Computed values

We ran GW (G0W0@HSE06) on AlCa3N3 [P21/c] and found that its calculated band gap is 4.15 eV. When GaMn3 [I4/mmm] is calculated with DFT-r2SCAN, the largest atomic moment is 3.80 μB, the magnetisation is 0.70 T, the size of the spin polarisation at Fermi level is 1 % and the lead of parallel spins over the best other order is -138 meV per magnetic atom. When it is measured, the ordered moment is 3.29 μB (D0_22, for Mn, 2b site, total magnitude, tilted 21 deg from c-axis, neutron diffraction) and the saturation magnetisation is 0.23 T (D0_22, 298 K). When CrTi3S6 [R-3] is calculated with DFT-r2SCAN, the largest atomic moment is 3.04 μB, the magnetisation is 0.00 T, the size of the spin polarisation at Fermi level is 0.00 % and the lead of parallel spins over the best other order is -48 meV per magnetic atom. When CrTi3S6 (phase not stated) is measured, the saturation moment per atom is 0.073 μB (saturation moment, per intercalated metal atom). When LiPbCl3 [R3c] is calculated with DFT-r2SCAN, the volume is 24.6 Å³ per atom. We ran DFT-r2SCAN on Sr2GeS4 [P21/m] and found that its net moment is 0.00 μB per atom. When the Sn6Zn3Mg2 (0 1 0) surface [Cmcm] is calculated with DFT-r2SCAN (remark: perhaps lowered by a distortion), the surface energy is 0.55 J/m². When Co2Ga [Cmcm] is calculated with DFT-r2SCAN, the energy of formation is 0.01 eV per atom. We ran DFT-HSE06 on TaCu2LaBa2O8 [P4/mmm] and found that its calculated band gap is 2.65 eV. We ran r2SCAN+rVV10 on WC-type ZrSe and found that its density is 7.09 g/cm³, its energy above competing phases is -154 meV/atom, its cohesive energy is 5.93 eV/atom and its states at Fermi level is 0.08 per eV per atom. We ran DFT-r2SCAN on the Ga12PdHo4 (2 1 1) surface [Im-3m] and found that its surface energy is 1.25 J/m². When Ti5MgN6 [C2/m] is calculated with DFT-r2SCAN, the energy of formation is -1.83 eV per atom. We ran r2SCAN+U on VO(SeO3) [P21/c] and found that its density is 4.16 g/cm³ and its energy above competing phases is 8 meV/atom. When the FeSm2Ge4 (1 1 3) surface [Amm2] is calculated with DFT-r2SCAN, the surface energy is 1.07 J/m². When RuIr3O8 [Immm] is calculated with PBEsol+DMFT at 600 K, paramagnetic, the mass enhancement by DMFT is 1.12, the electronic heat capacity coefficient γ by DMFT, per formula unit is 17.9 mJ/(mol K²), the instantaneous local moment by DMFT is 1.426 μB, the lasting local moment by DMFT is 0.29 μB and the paramagnet's gap by DMFT is 0.0 eV. When the Fe3Hf2Si (10-10) surface [P63/mmc] is calculated with r2SCAN+rVV10, the surface energy is 2.93 J/m². We ran DFT-r2SCAN on Co6Fe [C2/m] and found that its net moment is 2.05 μB per atom.